Crystal  Space group  System  Functional  Remark  Energy of N2's fragments side by side in RPBE [eV]
CoWB  Pnma  (210) slab  RPBE  on (210), next to B, Co and W  -1.91
Th4MnFe3Si4  P-42m  (001) surface  RPBE  on (001), next to Fe, Si and Th  -0.99
AlZrRu2  Fm-3m  (110) slab  RPBE  on (110), next to Al, Ru and Zr  -1.10